Computed values

* m-HfO2, La incorporated on the Hf sublattice next to W incorporated on the Hf sublattice (La_Hf–W_Hf), charge -1, spin 1, about C1 symmetry, nucleus: W with 7 O at 1.97 to 2.21 Å, part of the defect and with the most spin: PBEsol on HSE06 geometries (remark: transition-metal guests' couplings missed their lab check; much of the isotropic part may be the PAW potential's error; the PAW potential made test molecules' isotropic parts too large; the orbital term is left out, and may be large; the isotropic part lacks core polarization) ¹⁸³W isotropic hyperfine coupling constant -109 MHz